First-principles data

F3HNa4 [Pm-3m, no. 221] by AM05 => static dielectric constant 6
infinite-layer LaNiO2, -3% (100) biaxial strain, out-of-plane dimension fixed by hybrid DFT (HSE06) => magnetization M 0.2 Bohr magnetons per atom
CuNi2AuN [P4/mmm] by PET-OMat-S (machine-learned potential) (remark: without LO-TO splitting) => highest-frequency Γ mode without LO–TO splitting 540 cm-1
Hf3S4Te2 [C2/m, no. 12] by DFT (LDA) => DOS within ~0.2 eV of E_F 0.165 states/eV per atom
Ag2AlLa2 [Immm, no. 71] by DFT (r2SCAN) => calculated band-gap energy 0.0 eV
O2S5SeSi4 [P1, no. 1] by DFT (PBEsol) => static dielectric constant 7
GeSi3O8 [C2/m] by hybrid DFT (HSE06) => calculated E_g (direct) 6.117 eV
Pt3SbZn2 [P-3m1, no. 164] by OFR2 => DOS within ~0.2 eV of E_F 0.310 states/eV per atom
CdMgSe2 [P4/mmm, no. 123] by BEEF-vdW => atomic volume 23 Å³/atom
GePtSe2Te2 [P-1, no. 2] by DFT (LDA) => DOS within ~0.4 eV of E_F 0.428 states/eV per atom
CoGaPtTi [I-4m2, no. 119], at 4 gigapascals by DFT (r2SCAN) (remark: without LO-TO splitting) => highest-frequency Γ mode without LO–TO splitting 298 cm-1
In4Ga2Sb5As [P3m1] by DFT (r2SCAN) (remark: without LO-TO splitting) => highest-frequency Γ mode without LO–TO splitting 240 cm-1